DFT results

1. Sc4BiTe4 (C2/m): HSE03 density of states within about 0.2 eV of the Fermi level 0.304 states/eV per atom
2. Ni<sub>2</sub>TaMg (Fm-3m, No. 225): WC density of states within about 0.2 eV of the Fermi level 0.868 states/eV per atom, mean Fermi velocity 3.182 10⁵ m/s
3. 2H-TaS<sub>2</sub>, -1.5% [1-100] uniaxial strain: r2SCAN-L density of states within about 0.2 eV of the Fermi level 0.784 states/eV per atom
4. PtZrHfSe<sub>6</sub> (P3m1, No. 156), +1.12% shear deformation between [11-20] and [1-100]: rVV10 density of states within about 0.2 eV of the Fermi level 0.098 states/eV per atom, energy relative to the unstrained cell 0.431 meV/atom, shear stress 0.498 GPa